DFT results

Formula	System	Method	Remark	e²qQ/h of ⁴⁷Ti [MHz]
antiferrodistortive strontium titanium oxide	Co on the Ti site, charge -1, spin 2, about C1 symmetry, nucleus: Ti with 6 O at 1.87 to 2.06 Å, 3.88 Å from the atom with the most spin	DD-PBE0 on HSE06 geometries	not checked against measurements; the ground state is unsure; some of the distortion may be the host's own; the sign means little, as η is near 1	-4.89